Calculated properties

PBEsol on HSE06 geometries run on monoclinic HfO₂, N replacing O complexed with Ti replacing Hf, charge 0, spin 1/2, on the O site with 3 Hf at a mean 2.08 Å, about C1 symmetry, nucleus: Hf with 6 O at 2.02 to 2.27 Å and 1 N at 2.22 Å, 2.22 Å from the atom with the most spin (remark: hardly checked against measurements for such a metal; this charge is never the stable one; the isotropic part lacks core polarization) finished: ¹⁷⁷Hf Fermi contact hyperfine interaction = -13.5 MHz, ¹⁷⁷Hf anisotropic hyperfine parameter b (A∥ = a + 2b) = -0.34 MHz